Within r2SCAN+U, with Eu²⁺ and U = 5 eV, EuZr(BO3)2 (space group P-31c) is found to have a band gap calculated using r²SCAN+U with explicit 4f electrons of 2.72 eV.
RbLaEuF6 (rubidium lanthanum europium fluoride) (space group P3) was studied in r2SCAN+U, with Eu²⁺ and U = 5 eV, where its band gap calculated using r²SCAN+U with explicit 4f electrons equals 2.79 eV.
Within r2SCAN+U, with Eu²⁺ and U = 5 eV, EuAlF5 (europium aluminum fluoride) (space group C2/c) is found to have a band gap calculated using r²SCAN+U with explicit 4f electrons of 3.30 eV.
Eu3(PO4)2 (space group R-3m) was studied in r2SCAN+U, with Eu²⁺ and U = 5 eV, where its band gap calculated using r²SCAN+U with explicit 4f electrons equals 3.25 eV.
Within r2SCAN+U, with Eu²⁺ and U = 5 eV, EuPt4Cu (space group P-6m2) is found to have a band gap calculated using r²SCAN+U with explicit 4f electrons of 0.00 eV.